First-principles data

Task: estimate the rev-vdW-DF2 result for single Cu atom on freestanding pristine monolayer 1H-TaS$_{2}$ (transition state for permeation through the layer).
Answer: deformation energy of the sheet 3.79 eV

Task: estimate the r2SCAN+rVV10 result for single Nb atom on S-deficient freestanding monolayer 1H-MoS$_{2}$, one S atom removed from the top surface (transition state for permeation through the layer).
Answer: deformation energy of the sheet 7.66 eV

Q: What does r2SCAN+rVV10 give for Zr (single atom) / free-standing pristine 1L 1T-PtS$_{2}$ (transition state for permeation through the layer)?
A: The deformation energy of the sheet is 7.65 eV.

Task: estimate the rev-vdW-DF2 result for single V atom on S-deficient freestanding monolayer 1H-TaS$_{2}$, one S atom removed from the top surface (transition state for permeation through the layer).
Answer: deformation energy of the sheet 3.94 eV

Task: estimate the r2SCAN+rVV10 result for Ag single atom on pristine GaSe monolayer, free-standing (transition state for permeation through the layer).
Answer: deformation energy of the sheet 2.42 eV

Q: What does r2SCAN+rVV10 give for one Ti atom on free-standing monolayer graphene with a pore from four removed atoms (one C and its three nearest neighbours) edged by 6 atoms each bearing one H (transition state for permeation through the layer)?
A: The deformation energy of the sheet is 1.02 eV.

Q: What does rev-vdW-DF2 give for single Fe atom on S-deficient freestanding monolayer 1H-TaS$_{2}$, one S atom removed from the top surface (transition state for permeation through the layer)?
A: The deformation energy of the sheet is 1.80 eV.

Task: estimate the r2SCAN+rVV10 result for Zr/1H-MoS$_{2}$ free-standing monolayer with a four-S vacancy cluster made of two adjacent empty columns (one Zr atom) (transition state for permeation through the layer).
Answer: deformation energy of the sheet 2.18 eV

Q: What does rev-vdW-DF2 give for one Ir atom on free-standing pristine monolayer 1H-NbS2 (at the transition state for passing through)?
A: The deformation energy of the sheet is 5.26 eV.

Q: What does rev-vdW-DF2 give for single Zr atom on freestanding pristine monolayer 1H-NbS$_{2}$ (transition state for permeation through the layer)?
A: The deformation energy of the sheet is 6.39 eV.

Q: What does rev-vdW-DF2 give for single Sn atom on S-deficient freestanding monolayer 1H-NbS$_{2}$, one S atom removed from the top surface (transition state for permeation through the layer)?
A: The deformation energy of the sheet is 4.76 eV.

Q: What does r2SCAN+rVV10 give for single K atom on freestanding 1T-TiS$_{2}$ monolayer with two S vacancies at nearest sites on opposite faces (transition state for permeation through the layer)?
A: The deformation energy of the sheet is 2.01 eV.

Task: estimate the r2SCAN+rVV10 result for In adatom on a free-standing graphene sheet with a C monovacancy edged by 3 N dopants, one on each rim site (transition state for permeation through the layer).
Answer: deformation energy of the sheet 5.55 eV

Task: estimate the r2SCAN+rVV10 result for one Bi atom on unsupported monolayer 1H-MoS$_{2}$ with a 21.8° tilt boundary of pentagon-heptagon pairs, Mo-Mo bonded (transition state for permeation through the layer).
Answer: deformation energy of the sheet 3.47 eV

Q: What does r2SCAN+rVV10 give for one Pd atom on free-standing monolayer 1T-PtS2 with two S vacancies, one in each face and as close as they can be (at the transition state for passing through)?
A: The deformation energy of the sheet is 2.68 eV.

Task: estimate the r2SCAN+rVV10 result for one Pd atom on free-standing pristine monolayer 1H-WSe2 (at the transition state for passing through).
Answer: deformation energy of the sheet 6.20 eV

Q: What does r2SCAN+rVV10 give for one He atom on free-standing monolayer h-BN with a ten-atom hole (two fused rings) whose 8 rim atoms each carry one H (transition state for passage through the defect, whose two faces differ after relaxation, one taken as the upper)?
A: The deformation energy of the sheet is 0.02 eV and the net spin moment is 0.00 μB.

Task: estimate the r2SCAN+rVV10 result for Hf (single atom) / free-standing pristine 1L 1T-SnS$_{2}$ (transition state for permeation through the layer).
Answer: deformation energy of the sheet 7.02 eV

Task: estimate the r2SCAN+rVV10 result for single Rh atom on freestanding 1T-PtSe$_{2}$ monolayer with two Se vacancies at nearest sites on opposite faces (transition state for permeation through the layer).
Answer: deformation energy of the sheet 0.92 eV

Task: estimate the r2SCAN+rVV10 result for one K atom on free-standing pristine monolayer 1H-MoS2 (at the transition state for passing through).
Answer: deformation energy of the sheet 8.27 eV

Q: What does r2SCAN+rVV10 give for one Sn atom on free-standing monolayer 1H-WS2 with a vacancy of one W and three of its S neighbours (cut from the upper face) (at the transition state for passing through)?
A: The deformation energy of the sheet is 2.08 eV.

Q: What does r2SCAN+rVV10 give for one N atom on free-standing pristine monolayer 1H-WS2 (at the transition state for passing through) (remark: bonds of the sheet break open)?
A: The deformation energy of the sheet is 2.38 eV and the net spin moment is 1 μB.

Q: What does r2SCAN+rVV10 give for Ti adatom on a free-standing 1H-MoTe$_{2}$ monolayer with a V_Te2 column vacancy (top and bottom Te of the same column missing) (transition state for permeation through the layer)?
A: The deformation energy of the sheet is 2.76 eV.

Q: What does r2SCAN+rVV10 give for one Sn adatom on free-standing monolayer 1H-MoS$_{2}$ with one Mo replaced by Nb (transition state for permeation through the layer)?
A: The deformation energy of the sheet is 7.62 eV.